Computed values

According to RPBE on rescaled rev-vdW-DF2 geometries, outward H diffusion at Ru(10-11) (surface coverage of 10.6 H atoms per nm², 7 per supercell, most weakly adsorbed atom going from its most favorable site no deeper than 2.15 Å to its most favorable surface site, the rest left on the surface) (remark: not checked against measurements; the saddle leads to a state with another adatom moved) has an overall barrier (without zero-point energy) of 0.24 eV.
According to BEEF-vdW on rescaled rev-vdW-DF2 geometries, outward H diffusion at Ti(0001) (1.9 H atoms/nm², from the lowest-energy site at a depth of 2.15–4.3 Å to the lowest-energy site within 2.15 Å below the surface) (remark: the same calculation in rev-vdW-DF2 missed its lab check; magnetic, but relaxed without spin) has an overall barrier (without zero-point energy) of 0.51 eV.